Computed values

At the HISS level, a vacant O site near the interface of (001)-oriented monoclinic HfO$_{2}$ on amorphous SiO$_{2}$ (0.5 Å into the monoclinic HfO2 from interface 2, at a site bonded to 2 Hf + 1 Si) (remark: one site in one model; shallow levels aren't counted; includes a wider rearrangement of the stack) shows a stable charge q for E$_{F}$ at the VBM of monoclinic HfO$_{2}$ of 2 e and a most stable charge state with the Fermi level at the conduction-band minimum of monoclinic HfO$_{2}$ of -2 e.